Calculated properties

At the ωB97X-D3(BJ) level, the gas-phase protolysis Ru(Me-amd)2(CO)2 + CH3OH → Ru(Me-amd)(CH3O)(CO)2 + HMe-amd (HMe-amd: N,N'-dimethylacetamidine, Me-amd: N,N'-dimethylacetamidinate) shows a r(H–N) for the bond formed in the second product of 1.00 Å and a MBO of the newly formed H–N bond in product 2 of 0.97.